First-principles data

1. m-phase HfO₂(001) on an amorphous SiO₂ layer, O atom (bonded to 1 Si at 1.60 Å and 1 Hf at 2.00 Å with an angle of 129°; 8.1 Å from the defect's centre; 0.9 Å into the amorphous SiO2 from the other interface) at interstitial H (charge -1; 4.7 Å into the amorphous SiO2 from the interface) in a stack: HSE (remark: one small model of the interface) q_IAO(O) in the ground state -0.85 e
2. a-HfO₂/a-InGaZn₄O₇ stack, O atom (bonded to 1 H at 0.98 Å, 2 Zn at 1.96 to 2.05 Å and 1 Hf at 2.31 Å; bonded to the added H; 0.8 Å into the amorphous InGaZn4O7 from the interface) at an O vacancy with added 2 H (charge +4; 0.5 Å into the amorphous InGaZn4O7 from the interface) in a stack: HSE (remark: one small model of the interface; includes a wider rearrangement of the stack; an unsure alignment; atoms move off their sites; the passivant doesn't stay bonded at the defect; the defect has rebonded away from its first site) q_IAO(O) in the ground state -0.98 e
3. SiO2 on 3C-SiC(001), O atom (bonded to 1 H at 0.96 Å and 1 Si at 1.61 Å with an angle of 120°; 3.5 Å into the amorphous SiO2 from the interface) in a stack: HSE (remark: one small model of the interface) q_IAO(O) in the ground state -0.86 e
4. SiO₂/Si(001) under 1.5% biaxial compressive strain, O atom (bonded to 2 Si at 1.62 to 1.64 Å with an angle of 131°; 2.5 Å from the defect's centre; 2.9 Å into the amorphous SiO2 from the interface) at an O vacancy (charge 0; 2.7 Å into the amorphous SiO2 from the interface) in a stack: HSE (remark: one small model of the interface) q_IAO(O) in the ground state -0.92 e
5. a-Al₂O₃/a-InGaZn₄O₇ stack, O atom (bonded to 3 In at 2.06 to 2.33 Å; 2.1 Å from the defect's centre; 2.5 Å into the amorphous InGaZn4O7 from the interface) at an O vacancy (charge +2; 1.4 Å into the amorphous InGaZn4O7 from the interface) in a stack: HSE (remark: one small model of the interface) q_IAO(O) in the ground state -0.86 e
6. SiO2 on Si0.5Ge0.5(001) strained to Si, O atom (bonded to 2 Si at 1.60 to 1.64 Å with an angle of 145°; 3.2 Å from the defect's centre; 0.8 Å into the amorphous SiO2 from the interface) at a Si dangling bond (backed by two Si and one Ge, a model of the Pb1 centre) (charge -1; 0.7 Å into the Si0.5Ge0.5 from the interface) in a stack: HSE (remark: one small model of the interface; the alloy is an ordered stand-in) q_IAO(O) in the ground state -0.92 e
7. SiO2 on the polar faces of GaN, O atom (bonded to 1 Si at 1.66 Å and 2 Ga at 1.93 to 2.02 Å; 2.9 Å from the defect's centre; 0.6 Å into the amorphous SiO2 from the interface at the Ga face (0001) of GaN) at an N vacancy with added F (charge +2; 1.4 Å into the GaN from the interface at the Ga face (0001) of GaN) in a stack: HSE (remark: one small model of the interface) q_IAO(O) in the ground state -0.79 e
8. a-Al₂O₃/a-In₃GaZn₂O₈ stack, O atom (bonded to 2 Zn at 1.92 to 2.20 Å and 2 In at 2.19 Å; 2.5 Å from the defect's centre; 3.2 Å into the amorphous In3GaZn2O8 from the interface) at an O vacancy (charge +2; 5.2 Å into the amorphous In3GaZn2O8 from the interface) in a stack: HSE (remark: one small model of the interface; includes a wider rearrangement of the stack) q_IAO(O) in the ground state -1.05 e
9. amorphous SiO₂ on an amorphous InGaZnO₄ substrate (structural model 2), O atom (bonded to 1 O at 1.44 Å, 1 Ga at 1.92 Å and 1 In at 2.34 Å; 3.2 Å from the defect's centre; 2.3 Å into the amorphous InGaZnO4 from the interface) at a Ga vacancy with added H (charge 0; 1.3 Å into the amorphous InGaZnO4 from the interface) in a stack: HSE (remark: one small model of the interface; includes a wider rearrangement of the stack; atoms move off their sites) q_IAO(O) in the ground state -0.43 e
10. Hf₀.₅Zr₀.₅O₂/SiO₂ on a (001)-oriented silicon substrate, O atom (bonded to 2 Si at 1.62 to 1.69 Å with an angle of 140°; 3.4 Å from the defect's centre; 1.0 Å into the amorphous SiO2 from the Si/SiO2 interface at the channel's upper face) at a Si dangling bond (backed by three Si) (charge -1; 0.2 Å into the Si from the Si/SiO2 interface at the channel's upper face) in a stack: HSE (remark: one small model of the interface) q_IAO(O) in the ground state -0.90 e
11. a-Al₂O₃/a-InGaZnO₄ stack, O atom (bonded to 1 Ga at 1.89 Å and 2 In at 2.06 to 2.12 Å; 4.4 Å from the defect's centre; 4.4 Å into the amorphous InGaZnO4 from the interface) at C on O's site with added H (charge +5; 2.7 Å into the amorphous InGaZnO4 from the interface) in a stack: HSE (remark: one small model of the interface; includes a wider rearrangement of the stack; atoms move off their sites) q_IAO(O) in the ground state -0.82 e
12. Al₂O₃/4H-SiC(0001) interface, O atom (bonded to 1 C at 1.44 Å and 1 Al at 1.75 Å with an angle of 138°; 2.4 Å from the defect's centre; 0.5 Å into the amorphous Al2O3 from the interface at the C face (000-1) of 4H-SiC) at an O vacancy (charge -1; spin moment 1 μB; 1.8 Å into the amorphous Al2O3 from the interface at the C face (000-1) of 4H-SiC) in a stack: HSE (remark: one small model of the interface) q_IAO(O) in the ground state -0.65 e
13. Al2O3 on Al0.25Ga0.75N(0001), O atom (bonded to 3 Al at 1.83 to 2.03 Å; 1.4 Å from the defect's centre; 2.4 Å into the amorphous Al2O3 from the interface at the N face (000-1) of Al0.25Ga0.75N) at an O vacancy (charge +2; 1.7 Å into the amorphous Al2O3 from the interface at the N face (000-1) of Al0.25Ga0.75N) in a stack: HSE (remark: one small model of the interface; the glass has partly ordered; includes a wider rearrangement of the stack) q_IAO(O) in the ground state -0.88 e
14. orthorhombic Hf0.5Zr0.5O2(100) on amorphous SiO2, O atom (bonded to 2 Si at 1.65 to 1.68 Å and 1 La at 2.48 Å; bonded to the added La; 0.6 Å into the amorphous SiO2 from the interface) at an O vacancy with 2 La in place of Hf and Zr beside it (charge 0; 0.8 Å into the orthorhombic Hf0.5Zr0.5O2 from the interface) in a stack: HSE (remark: one small model of the interface; the alloy is an ordered stand-in; includes a wider rearrangement of the stack; atoms move off their sites) q_IAO(O) in the ground state -0.88 e
15. a-HfO₂/a-InGaZnO₄ stack, O atom (bonded to 1 H at 0.97 Å, 2 Zn at 1.96 to 2.05 Å and 1 Ga at 2.09 Å; bonded to the added H; 1.1 Å into the amorphous InGaZnO4 from the interface) at interstitial H (charge +1; 1.0 Å into the amorphous InGaZnO4 from the interface) in a stack: HSE (remark: one small model of the interface) q_IAO(O) in the ground state -0.95 e
16. amorphous Al2O3 on bixbyite In2O3(001), O atom (bonded to 1 H at 0.98 Å, 1 Fe at 2.18 Å and 2 In at 2.32 to 2.37 Å; bonded to the added H and Fe; 4.5 Å into the bixbyite In2O3 from the interface) at Fe on In's site with added H (charge +1; spin moment 5 μB; 3.8 Å into the bixbyite In2O3 from the interface) in a stack: HSE (remark: one small model of the interface) q_IAO(O) in the ground state -0.83 e
17. amorphous Al2O3 on amorphous InGa3Zn2O8, O atom (bonded to 3 Al at 1.78 to 1.81 Å; 2.6 Å from the defect's centre; 5.3 Å into the amorphous Al2O3 from the other interface) at an O vacancy with added N (charge -1; 5.4 Å into the amorphous Al2O3 from the interface) in a stack: HSE (remark: one small model of the interface; includes a wider rearrangement of the stack) q_IAO(O) in the ground state -0.89 e
18. a-ZrO₂/a-Al₂O₃ stack, O atom (bonded to 2 Al at 1.80 to 2.07 Å and 1 Zr at 2.07 Å; 3.0 Å from the defect's centre; 0.9 Å into the amorphous Al2O3 from the interface) at interstitial H (charge -1; 3.1 Å into the amorphous Al2O3 from the interface) in a stack: HSE (remark: one small model of the interface; includes a wider rearrangement of the stack) q_IAO(O) in the ground state -0.83 e
19. Al2O3 on Ge(001), O atom (bonded to 2 Al at 1.80 to 1.96 Å and 1 Ge at 1.89 Å; 2.1 Å from the defect's centre; 1.8 Å into the amorphous Al2O3 from the interface) at a Ge dangling bond (backed by three Ge) with added F (charge 0; 0.4 Å into the amorphous Al2O3 from the interface) in a stack: HSE (remark: one small model of the interface; the defect has rebonded away from its first site) q_IAO(O) in the ground state -0.82 e
20. amorphous HfO2 on monolayer WSe2, O atom (bonded to 2 Hf at 1.94 to 1.97 Å with an angle of 110°; 3.3 Å from the defect's centre; 1.3 Å into the amorphous HfO2 from the interface) at an O vacancy (charge 0; 4.2 Å into the amorphous HfO2 from the interface) in a stack: HSE06 on HSE06+D3(BJ) geometries (remark: one small model of the interface) q_IAO(O) in the ground state -0.75 e
21. Al₂O₃ film on the Si(001) substrate, O atom (bonded to 2 Si at 1.74 to 1.75 Å and 1 Al at 2.05 Å; 3.2 Å from the defect's centre; 0.1 Å into the amorphous Al2O3 from the interface) at an O vacancy (charge +2; 2.8 Å into the amorphous Al2O3 from the interface) in a stack: HSE (remark: one small model of the interface; includes a wider rearrangement of the stack) q_IAO(O) in the ground state -0.84 e